1. the gas-phase dissociative ionization e⁻ + SnMe3(OMe) → SnMe3 + OCH3⁺ (rearranged) + 2 e⁻: PBE0-D3(BJ)//ωB97X-D3(BJ) (remark: not checked against measurements) 0 K thermochemical threshold energy 10.67 eV
2. a free-standing (011) film of 8 cation layers cut from polar orthorhombic (Pca21) Hf0.5Zr0.5O2, polar axis c, Hf and Zr in alternate planes, with 1 HCl taken up on each face per 37 Å² cell: r2SCAN on r2SCAN+rVV10 geometries (remark: not checked against measurements; includes the effect of the field from its faces' net charge; it may have no barrier to the lower form; rough, as the bare film leaves this phase; only metastable) E_ads per HCl on the clean slab (negative if exothermic) -1.247 eV
3. gas-phase dissociative ionization e⁻ + AlMe3(NHMe2) → AlMe2(NHMe2)⁺ + CH3 + 2 e⁻: B2GP-PLYP-D3(BJ)//ωB97X-D3(BJ) (remark: not checked against measurements) 0 K thermochemical threshold energy 8.27 eV
4. the reaction BCl2* → BCl* + Cl* on Mo(110) precovered with 23.2 B per nm², 1.12 nm² cell: r2SCAN+rVV10//rev-vdW-DF2 (remark: the same calculation in rev-vdW-DF2 missed its lab check on clean surfaces' barriers) energy barrier for the surface reaction from the adsorbed initial state 0.26 eV, E_TS − E(separately adsorbed products) 1.11 eV, transition-state energy relative to that on the clean surface, both referenced to the gas phase 0.90 eV
5. zinc-blende Si0.5Ge0.5, C interstitial (C_i), an ordered alloy, charge -1, Cs symmetry, local vibrational mode: the 2nd highest of 3, mainly a stretch of Ge-C: r2SCAN wave number within the harmonic approximation 735 cm-1, ω_harm (64-site cell, 1 k-point) 726 cm-1, vibrational frequency in the harmonic approximation with the defect's C labelled as ¹³C rather than ¹²C 711 cm-1
6. a-InGaZnO4 at a low density of 4.75 g/cm³, O atom (neighbours Ga at 1.85 Å (which has 4 O), Zn at 2.00 Å (4 O), In at 2.11 Å (5 O)), quenched, defect-free, sample ID 1, 1 eV broadening applied, energy calibrant: measured ZnO peak: LAK with a full core hole on r2SCAN geometries (remark: not checked against measurements; a learned potential made the glass) oxygen K-edge photoabsorption cross section at peak 1 of 3 1.08 Mb, maximum cross-section σ_max of O K-edge absorption peak 2 of 3 0.66 Mb, O K-edge XAS peak height (absolute cross section, 3rd of 3 peaks) 0.61 Mb
7. LiSn in P2/m, no. 10, relaxed using the r2SCAN functional, b the shortest axis and c the longest: r2SCAN with spin–orbit coupling resistivity times electron mean free path (same λ for all states, from the directional mean of the conductivity) 14.1 ×10⁻¹⁶ Ω m²
8. amorphous InGaO_x (In/Ga = 1/2), In atom (bonded to 6 O; 3.64 Å from the defect) at an O vacancy (charge 0; the missing O was bonded to 2 In and 1 Ga; nearest metals Ga at 1.6 Å, In at 1.9 Å, In at 2.4 Å, Ga at 3.0 Å and Ga at 3.4 Å): r2SCAN (remark: such values missed their lab check, which had only other elements; a learned potential made the glass) ¹¹⁵In quadrupolar coupling constant C_Q 138 MHz, η_Q 0.55
9. second transition state in the aqueous cleavage of the Si-Cl bond of SiH2(SiH3)-Cl (a cluster model of silicon after a halogen's etch) by acid hydrolysis with H3O⁺, 3 further explicit waters, etchant at 1 mol/L, associative path; at this point: Si-Cl breaks and H transfer: ωB97M-V/SMD//B3LYP-D4 WBI(Si–Cl_leaving) 0.19, q_IAO(central Si) 0.76 e, partial charge on the leaving chlorine from intrinsic atomic orbital analysis -0.66 e
10. C-substituted GaAs (F-43m, 1.56% C occupancy on the As site, 3.4×10²⁰ cm⁻³), regularly spaced neutral dopants, constrained to the pristine r2SCAN cell, no SO coupling: TASK on r2SCAN geometries (remark: not checked against measurements) penetration of the Fermi level into the valence band 0.146 eV, height of the conduction-band minimum (CBM) above the Fermi energy 1.579 eV
11. cleavage of the IF3–F bond in gas-phase IF4: PBE0-D3(BJ)//ωB97X-D3(BJ) (remark: not checked against measurements) BDE at 0 K 1.94 eV
12. insertion reaction TiBr4 + SiCl2 → Ti(SiBrCl2)Br3 in the gas phase: PBE0-D3(BJ)//ωB97X-D3(BJ) (remark: the same calculation in ωB97M-V missed its lab check on activation energies; part of the path wasn't followed, so the barrier may be higher) enthalpy barrier at 298 K for the singlet channel relative to the free reactants 9.6 kJ mol⁻¹
13. V_O in a-In-Zn-O (In:Zn = 1:1), 162-atom supercell, sample 6, E_F at the CBM, referenced to ½O2: HSE06 (remark: a learned potential made the glass; not checked against measurements) formation plus migration energy for long-range diffusion, from the lowest-energy site, charge state +2 3.12 eV
14. neutral Si–N hydrolysis of Si(NH2)2(OH)-NH2 (Si3N4 cluster model) in water, in neat water with 3 additional explicit waters, associative route: DLPNO-CCSD(T)/CBS//B3LYP-D4 plus ωB97M-V/SMD solvation (remark: this method missed its lab check; ωB97M-V's Si-N barriers are far below those from measured etch rates) activation free energy at 25 °C (largest rise from the reactants or any earlier minimum) 66.7 kJ mol⁻¹, lg(k/s⁻¹) per bond from Eyring theory in pure H2O at 25 °C 1.1
15. ZnO:F (P6₃mc) with [F] = 8.8×10²⁰ cm⁻³ (2.08% of O sites), regularly spaced neutral dopants, constrained to the pristine r2SCAN cell, no SO coupling: TASK on r2SCAN geometries (remark: the same calculation in HSE06 missed its lab check) BM shift (undoped host, RBA, same electron density n) 1.097 eV, m*_e,opt of the undoped host in the RBA at matched carrier density 0.432 m₀, unscreened plasma energy E_p for an equal density of conduction electrons in the frozen band structure of the undoped crystal 1.68 eV
16. α-Al2O3 in R-3c, C on O's site next to interstitial H, charge -1, C1 symmetry, atom: the defect's H, with 1 C and 1 Al as neighbours: r2SCAN C–H–Al bond angle 74 deg